ScHfTi2N4 [P4/mmm] by r2SCAN, from the optical spectrum => plasma frequency of the conduction electrons 6.87 eV
Pd5Cd4Si [P4/mmm] by r2SCAN, from the optical spectrum => plasma frequency of the conduction electrons 5.82 eV
BaRhSn3 [I4mm] by r2SCAN, from the optical spectrum => plasma frequency of the conduction electrons 3.68 eV
Mg7Mo5Rh8 [P4/mmm] by r2SCAN, from the optical spectrum => plasma frequency of the conduction electrons 4.62 eV